Crystal; System; Method; Remark; Longest Mo-Cl bond length in the adsorbate [Å]
MoCl4 on Si-terminated Mo3Si(110) with 7.4 preadsorbed CH3 per nm²; supercell area of 1.35 nm²; rev-vdW-DF2; the layer has a lower arrangement that the search missed; 2.25